Calculated properties

formula; symmetry; system; method; remark; result
vacant N site close to the coherent, pseudomorphic Al0.5Ga0.5N/GaN(0001) interface; -; GaN (0001) Ga-face against Al0.5Ga0.5N, interface 1, 1.6 Å into GaN, site bonded to 4 Ga; HISS; "one site in one model; shallow levels aren't counted"; "stable defect charge at E_F − E_V = 0, with E_V that of GaN 3 e; stable charge q at the GaN conduction-band edge Fermi level position -1 e"
shorted FeCAP made of (001)-oriented Pca21 Hf0.5Zr0.5O2 and W(110) electrodes; -; N = 8 cation planes, ordered solid solution, bcc W coherently strained to the film, abrupt single-domain slab, polarization measured from cubic Fm-3m fluorite, P along bottom→top, one H atom inserted between cation planes 5 and 6 from the bottom, one H per 79 Å² in-plane, neutral cell, planes indexed from the interface the polarization points away from; r²SCAN+rVV10; not checked against measurements; "change in band position relative to the Fermi level in cation plane 7 on introducing the defect -0.22 eV; change in band position relative to the Fermi level in cation plane 8 on introducing the defect 0.00 eV"
the reaction NH2* + O* → NH* + OH* on Al-terminated NiAl(100); -; -; harmonic transition-state theory on rev-vdW-DF2; this method missed its lab check on barriers; "log10 of the site-normalized forward rate constant in s⁻¹ at unit coverages, 200 °C 0.2; log10 of the site-normalized forward rate constant in s⁻¹ at unit coverages, 300 °C 2.4; log10 of the site-normalized forward rate constant in s⁻¹ at unit coverages, 400 °C 4.0; log10 of the reverse rate coefficient in s⁻¹ per surface site at 300 °C, for unit coverages of the reacting species 8.7"
reaction HCHO* → HCO* + H* on Mo(110) with 1.1 toluene per nm² preadsorbed; -; lateral cell area: 1.75 nm²; r²SCAN+rVV10//rev-vdW-DF2; "the same calculation in rev-vdW-DF2 missed its lab check on clean surfaces' barriers; the clean surface's cell may differ in width"; change in apparent activation energy relative to the clean surface, both measured from the gas phase -0.02 eV
CH3NCH adsorbed on Al/Cu-terminated η2-CuAl(001) (axes b < c < a); -; -; rev-vdW-DF2; -; "Bader net charge Q_ads -0.95 e; adsorbate-induced work function change, one adsorbate per 1.23 nm² -0.44 eV; highest harmonic vibrational frequency of the adsorbate 3012 cm-1"
rock salt AlN with Ga on 8.33% of the cation sites and Y on 8.33% of the cation sites; -; stress-free, one quasi-random Al40Ga4Y4N48 cell; DFT (LDA); the same calculation in HSE06 missed its lab check; theoretical E_gap (counting any defect levels) 2.92 eV
one Ti adatom on the Au(111) surface biaxially compressed by 3%; -; -; RPBE; "not checked against measurements; the search for paths was incomplete; a lower site may have been missed; the adatom is metastable, as it's lower once it enters or rearranges the surface"; "ΔE_hop, easy direction 0.077 eV; energy barrier for the exchange mechanism with a surface atom 0.180 eV"
clean (101)-oriented anatase-type TiO2 surface; -; "O atom (bonded to C, and to Ti of the surface; accepting an H bond from O) of intact adsorbed hexafluoroacetylacetone (enol), areal coverage of 0.86 per square nanometer"; PBEsol ΔSCF on r²SCAN+rVV10 geometries; "not checked against measurements; at best metastable, as a reacted form is lower"; shift in O 1s binding energy from O bonded to C in gaseous Hhfac -1.99 eV
Ru(0001) with 1 ML of H in fcc sites; -; "C atom (in a molecule with no bond to the surface; bonded to 2 H and 2 C; one of 2 alike) of intact adsorbed trimethyl(pyrrolidino)silane, areal coverage of 0.99 per square nanometer"; PBEsol ΔSCF on r²SCAN+rVV10 geometries; not checked against measurements; core-level C 1s binding-energy shift (relative to C bonded to 2 H and 2 C in gaseous SiMe3(NC4H8), after adding the adsorbate-free surface's work function) -1.09 eV
CH3 adlayer on Al-terminated D0₂₃ ZrAl3(110); -; lateral cell area: 1.47 nm²; optB88-vdW//rev-vdW-DF2; "not checked against measurements; the surface itself rearranges"; "average adsorption energy per adsorbate at a coverage of 6.8 nm⁻² (negative if bound) -2.05 eV; average adsorption energy per adsorbate at a coverage of 10.2 nm⁻² (negative if bound) -1.86 eV"
AlSc; Pm-3m; vacancy-assisted silicon migration, initial configuration Si on Sc site plus V(Sc), ground-state pair has Si shifted to the Al site; RPBE on r²SCAN geometries; "not checked against measurements; the whole cell distorts, so it may depend on the cell's size; activation energies built on it missed their lab check"; "migration barrier in all three dimensions 1.15 eV; highest transition-state energy among the impurity hops, referenced to the ground-state impurity–vacancy complex 1.15 eV"
gaseous WClBr; -; name: bromochlorotungsten; binary-encounter-Bethe (BEB) theory on G0W0 levels//ωB97X-D3(BJ); "not checked against measurements; a ground state's spin is unsure"; "maximum of the total ionization cross section σ_ion(E) for electron collisions 13.9 Å²; energy of the electron-impact ionisation cross-section maximum 62 eV"
gas-phase ion-pair formation e⁻ + RuH(hfac)(CO)2 → Ru(hfac)(CO)2⁺ + H⁻ + e⁻; -; hfac: hexafluoroacetylacetonato; PBE0-D3(BJ)//ωB97X-D3(BJ); not checked against measurements; 0 K thermochemical limit for the reaction 10.60 eV
Ca-doped rocksalt ZnS with 25% of the cation sites substituted; -; σ = 0, single SQS configuration, Zn36Ca12S48; r²SCAN+rVV10; this method missed its lab check; relative energy with respect to the wurtzite phase 230.5 meV per formula unit
amorphous GeSe2; -; reaction Se-Se + HBr → Se-Br + H-Se of one molecule with one Se-Se bond, at one 2.41 Å bond picked for a low transition state, with the attacked Se bonded to 1 Ge and 1 Se, and the leaving Se to 1 Ge and 1 Se at an angle of 86° to the bond; r²SCAN+rVV10; a learned potential made the glass; "ZPE correction to the energy of the unreacted molecule next to the bond (relative to the free gas and bare glass) 0.03 eV; zero-point correction to E_TS, with the free gas and the empty glass as reference 0.03 eV; ZPE(products) − ZPE(free reactant molecule) − ZPE(empty glass) 0.05 eV"
iridium; Fm-3m; step edge parallel to [1-10] between (110) terraces, vicinal model: unreconstructed (3 3 -1), single-height steps, terrace width = 5.8 Å; RPBE on rescaled PBEsol geometries; "rough, as it depends on the slab's thickness; such dipoles came out smaller than the few measured ones"; step dipole moment per repeat unit (positive when it reduces the work function) -0.055 D